Simulation summary

compound	symmetry	system	method	result
Ba11Sr4MgO16	I4/mmm	-	r2SCAN0	magnetic moment per atom 0.00 Bohr magnetons per atom
GeSi3	P-4m2	-	r2SCAN+rVV10	shear modulus 66 GPa; Young's modulus 160 GPa
Ba4Cu intermetallic	Cmce, No. 64	non-spin-polarized	r²SCAN	theoretical energy gap 0.00 eV
BaGeO3	P2_1/c, No. 14	-	HSE	theoretical energy gap 5.25 eV
mercury cadmium oxide (HgCd4O5)	I4/m, No. 87	(310)-oriented surface	r²SCAN	valence band maximum below the vacuum level 4.92 eV
hafnium nickel silicide (Hf2Ni3Si)	P6_3/mmc, No. 194	(10-10)-oriented surface, non-spin-polarized	r²SCAN	work function φ 3.94 eV
Bi3SbS6(100) surface	P2_1/m, No. 11	-	r2SCAN+D4	surface energy 0.25 J m-2
MgIn2GeN4	Pmn2_1, No. 31	-	r2SCAN+rVV10	compression modulus 152 GPa